Simulation summary

TaPd intermetallic (space group P4/mmm)
functional: PBEsol
elastic Debye temperature: 317.9 K